Simulation summary

formula & case & functional & remark & log10(k/s⁻¹) from the adsorbed state at 100 °C & log10(k/s⁻¹) from the adsorbed state at 200 °C & log10(k/s⁻¹) from the adsorbed state at 300 °C & log10(k/s⁻¹) from the adsorbed state at 400 °C \\
\hline
α-cristobalite SiO2(101) at a hydroxyl coverage of 4.9 nm⁻² (one OH per silanol Si) & reaction O-H* + Si(OMe)4 → O-Si(OMe)3* + MeOH (first ligand exchange), cell area 1.63 nm² & transition-state theory on rev-vdW-DF2//r²SCAN+rVV10 & r2SCAN+rVV10 missed its lab check on barriers; a higher saddle may lie on the way & -0.1 & 2.3 & 3.9 & 5.0 \\